First-principles data

crystal; symmetry; case; functional; remark; result; lab value
Pb2CuCdO4; P4/mmm; at 3 GPa; MACE-MPA-0 (machine-learned potential); -; cell volume per atom 16.3 A^3/atom; -
MnFeTi2O6; R3; at 4.5 GPa; GGA-PBEsol; -; magnetic moment per atom 0.10 Bohr magnetons per atom; -
PbNa2GeS4; C2/m; -; PET-OMat-S (machine-learned potential); without LO-TO splitting; highest Γ-point phonon frequency 265 cm-1; -
ZnSiN2; R3m; +1.5% biaxial strain in the (10-10) plane; HSE; -; theoretical minimum direct band gap 1.810 eV; -
FeTaGe; P-62m; spins ferromagnetic; GGA-PBE; doubtful: it includes the strain energy of another functional's geometry; formation energy -0.26 eV atom⁻¹; -
K2O6IBr; Cm; -; GGA-PBEsol; -; "harmonic mean of the directional hole effective masses 0.590 m0; arithmetic mean of the Voigt and Reuss shear moduli 15.80 GPa; isotropic Young's modulus in the Voigt–Reuss–Hill (VRH) scheme 38.93 GPa; Hill-averaged Poisson ratio 0.232; longitudinal wave speed cL in a polycrystal 3.474 km/s; transverse sound velocity vt of the polycrystalline aggregate 2.053 km/s"; -
GeSi7; P-43m; -1% uniaxial strain along [111]; MACE-MPA-0 (machine-learned potential); without LO-TO splitting; highest Γ-point phonon frequency 416 cm-1; -
AlInScN3; Cm; -; r2SCAN+rVV10; doubtful: it includes the strain energy of another functional's geometry; formation energy -1.14 eV atom⁻¹; -
Ti2Si3C5; R3m; +1.6% uniaxial strain along [1-100], other dimensions held; r²SCAN; -; "⟨dNN⟩ 1.930 angstrom; min. C–1NN distance 1.864 angstrom; d_max from C to its first coordination shell 2.098 angstrom"; -
HgPbS2; P-4m2; -; DFT-LDA; without LO-TO splitting; highest Γ-point phonon frequency 258 cm-1; -
CoRuSi4; P4/mmm; at 12 GPa; GGA-PBE; -; near-Fermi-level density of states (DOS, window half-width ≈ 0.2 eV) 0.379 states/eV per atom; -
NbTiN2; P4/mmm; +1% uniaxial strain along [110]; GGA-PBE; -; average strain perpendicular to the loading direction -0.150 %; -
RbO; Fm-3m; -; GGA-PBEsol; -; theoretical electronic band gap 0.00 eV; -
VGeSi; I4mm; -; DFT-LDA; doubtful: it includes the strain energy of another functional's geometry; formation energy -0.31 eV atom⁻¹; -
In2O; Pn-3m; -; GGA-PBE; -; "⟨dNN⟩ 2.226 angstrom; unit-cell parameter a 5.142 angstrom; avg. NN distance at the In site (2 neighbors) 2.226 angstrom"; -
SiC; P3m1; at 2 GPa; GFN1-xTB (tight binding); doubtful: it relaxed to a cell whose proportions differ from the given one's by over 8%; theoretical electronic band gap 0.00 eV; SiC (4H, P63mc) at ambient pressure: band gap = 3.23 eV (300 K)
PbGeO4; Cmmm; -; GGA-PBE; -; cell volume per atom 12.2 A^3/atom; -
α-AlH3; -; -2.4% biaxial strain in the (0001) plane, other dimensions held; r²SCAN; without LO-TO splitting; highest Γ-point phonon frequency 2080 cm-1; -
wurtzite AlSb; P63mc; -; MACE-MPA-0 (machine-learned potential); -; lowest optical phonon frequency at Γ (imaginary shown as negative) 52.93 cm-1; -
Zn2CdTe3; P3m1; at 2 GPa; r²SCAN; -; theoretical minimum direct band gap 1.369 eV; -
NbRuSr2O6; P4/mmm; -; r²SCAN; doubtful; spin polarization near the Fermi level -78.49 %; -
Ge2Bi2Te5; R3m; -1% uniaxial strain along [1-100]; DFT-LDA; doubtful: the gap is so narrow that the bands may be crossed or inverted; theoretical minimum direct band gap 0.314 eV; -
GaCr3B4; Pmmm; +1.2% biaxial strain in the (001) plane; GGA-PBEsol; doubtful; "min. Ga–1NN distance 2.232 angstrom; d_max from Ga to its first coordination shell 2.232 angstrom"; -
AuCuIn; P3m1; -; DFT-LDA; -; "near-Fermi-level density of states (DOS, window half-width ≈ 0.2 eV) 0.330 states/eV per atom; average band velocity magnitude at EF 9.667 10⁵ m/s"; -